First-principles data

amorphous oxide of Ga and Zn in the atomic ratio 1:2, Zn atom (with a share of the trapped electrons; neighbours O at 1.95, 1.95 and 2.02 Å; nearest metal Ga at 2.51 Å; 1.42 Å from the defect) at an O vacancy (charge 0; the missing O was bonded to 1 Ga and 3 Zn; nearest metals Zn at 1.4 Å, Ga at 1.7 Å, Zn at 1.9 Å, Zn at 2.4 Å and Zn at 3.4 Å); LAK on r2SCAN geometries (remark: such values missed their lab check; a learned potential made the glass); QCC C_Q for Zn-67: 17.6 MHz; asymmetry parameter of the nuclear quadrupole interaction: 0.32
amorphous oxide of In and Zn in the atomic ratio 1:5, Zn atom (bonded to 4 O at 1.93 to 2.09 Å), defect-free, quenched sample 4; r2SCAN with semicore states (remark: such values missed their lab check; a learned potential made the glass); QCC C_Q for Zn-67: -25.7 MHz
amorphous oxide of Ga and Zn in the atomic ratio 1:5, Zn atom (bonded to 4 O at 1.94 to 2.02 Å) (the higher in coupling of 2 such), defect-free, quenched sample 6; LAK on r2SCAN geometries (remark: such values missed their lab check; a learned potential made the glass); QCC C_Q for Zn-67: 13.9 MHz
amorphous oxide of In and Zn in the atomic ratio 1:3, Zn atom (bonded to 4 O; 3.05 Å from the defect) at interstitial H (charge -1; as H on metal; nearest metals Zn at 1.6 Å, In at 1.9 Å, Zn at 2.7 Å, Zn at 3.0 Å and Zn at 3.1 Å); LAK on r2SCAN geometries (remark: such values missed their lab check; a learned potential made the glass; usually not the lowest form at this charge); QCC C_Q for Zn-67: 25.1 MHz
non-crystalline In–Ga–Zn oxide with [In]:[Ga]:[Zn] = 1:3:6, Zn atom (bonded to 4 O; 3.26 Å from the defect) at interstitial H (charge +1; as a hydroxyl; nearest metals Zn at 2.2 Å, Zn at 2.4 Å, Ga at 2.4 Å, In at 2.7 Å and Zn at 2.8 Å); LAK on r2SCAN geometries (remark: such values missed their lab check; a learned potential made the glass); QCC C_Q for Zn-67: 22.7 MHz
amorphous In-Ga-Zn oxide (In:Ga:Zn = 2:1:3), Zn atom (bonded to 4 O at 1.99 to 2.02 Å), defect-free, quenched sample 7; r2SCAN with semicore states (remark: such values missed their lab check; a learned potential made the glass); QCC C_Q for Zn-67: 19.7 MHz
amorphous phase of InGaZnO4 (270 K/ps quench), Zn atom (neighbours O at 1.93, 1.98, 2.02 and 2.11 Å; nearest metal Ga at 2.75 Å; 2.3 Å from the defect) at interstitial H (charge +1; as a hydroxyl; nearest metals Zn at 2.3 Å, Zn at 2.6 Å, In at 2.7 Å, Ga at 2.7 Å and Zn at 2.7 Å); HSE06 on r2SCAN geometries (remark: such values missed their lab check; a learned potential made the glass); QCC C_Q for Zn-67: 21.6 MHz; asymmetry parameter of the nuclear quadrupole interaction: 0.69
amorphous oxide of In and Zn in the atomic ratio 2:1, Zn atom (bonded to 5 O; 2.53 Å from the defect) at interstitial H (charge -1; as a hydroxyl; nearest metals In at 2.2 Å, In at 2.5 Å, Zn at 2.5 Å, In at 2.9 Å and Zn at 3.2 Å); DFT-r2SCAN (remark: such values missed their lab check; a learned potential made the glass; it may ionize in a larger cell; metals trap two of the electrons, and in HSE06 such forms are almost never as stable as charge +1); QCC C_Q for Zn-67: -17.0 MHz; asymmetry parameter of the nuclear quadrupole interaction: 0.71
non-crystalline In–Ga–Zn oxide with [In]:[Ga]:[Zn] = 1:4:1, Zn atom (bonded to 4 O; 2.60 Å from the defect) at an O vacancy holding two H (charge +2; as one H on metal and a hydroxyl; the missing O was bonded to 1 In, 1 Ga and 2 Zn; nearest metals Zn at 1.9 Å, Zn at 2.0 Å, Ga at 2.2 Å, In at 2.4 Å and Ga at 3.5 Å); DFT-r2SCAN (remark: such values missed their lab check; a learned potential made the glass; the structure isn't a minimum in HSE06); QCC C_Q for Zn-67: 37.8 MHz; asymmetry parameter of the nuclear quadrupole interaction: 0.37
amorphous In-Zn oxide (In:Zn = 1:2), Zn atom (bonded to 5 O; 2.48 Å from the defect) at two interstitial H from a split H2 (charge 0; as one H on metal and a hydroxyl; the metals nearest to either H are Zn at 1.6 Å, Zn at 2.4 Å, Zn at 2.4 Å, Zn at 2.5 Å and In at 2.6 Å); LAK on r2SCAN geometries (remark: such values missed their lab check; a learned potential made the glass); QCC C_Q for Zn-67: 22.6 MHz
amorphous oxide of In and Zn in the atomic ratio 1:1, Zn atom (bonded to 4 O; 3.99 Å from the defect) at interstitial H (charge -1; as a hydroxyl; nearest metals Zn at 2.5 Å, Zn at 2.5 Å, In at 2.6 Å, In at 2.9 Å and In at 3.1 Å); HSE06 on r2SCAN geometries (remark: such values missed their lab check; a learned potential made the glass; it may ionize in a larger cell; metals trap two of the electrons, and in HSE06 such forms are almost never as stable as charge +1; includes a lasting rearrangement of the glass); QCC C_Q for Zn-67: 26.6 MHz
amorphous In-Ga-Zn oxide (In:Ga:Zn = 1:1:2), Zn atom (bonded to 4 O; 3.20 Å from the defect) at an O vacancy (charge +2; the missing O was bonded to 1 In, 1 Ga and 1 Zn; nearest metals In at 2.2 Å, Ga at 2.3 Å, Zn at 2.4 Å, Zn at 3.2 Å and Zn at 3.3 Å); DFT-r2SCAN (remark: such values missed their lab check; a learned potential made the glass; the sign means little, as η is near 1); QCC C_Q for Zn-67: -31.5 MHz; asymmetry parameter of the nuclear quadrupole interaction: 1
non-crystalline In–Ga–Zn oxide with [In]:[Ga]:[Zn] = 1:1:4, Zn atom (bonded to 4 O; 3.07 Å from the defect) at interstitial H (charge -1; as H on metal; nearest metals Zn at 1.6 Å, Ga at 2.2 Å, Ga at 2.6 Å, Ga at 3.0 Å and Zn at 3.1 Å); HSE06 on r2SCAN geometries (remark: such values missed their lab check; a learned potential made the glass; usually not the lowest form at this charge; includes a lasting rearrangement of the glass); QCC C_Q for Zn-67: 20.0 MHz
amorphous In-Ga-Zn oxide (In:Ga:Zn = 2:1:2), Zn atom (bonded to 4 O at 1.91 to 2.08 Å), defect-free, quenched sample 6; r2SCAN with semicore states (remark: such values missed their lab check; a learned potential made the glass); QCC C_Q for Zn-67: 19.0 MHz
amorphous Ga-Zn oxide (Ga:Zn = 2:1), Zn atom (bonded to 4 O; 3.71 Å from the defect) at an O vacancy holding one H (charge -1; as H on metal; the missing O was bonded to 3 Ga; nearest metals Ga at 1.2 Å, Ga at 1.8 Å, Ga at 2.8 Å, Ga at 2.9 Å and Zn at 3.5 Å); DFT-r2SCAN (remark: such values missed their lab check; a learned potential made the glass; metals trap two of the electrons; the sign means little, as η is near 1); QCC C_Q for Zn-67: 27.3 MHz; asymmetry parameter of the nuclear quadrupole interaction: 0.99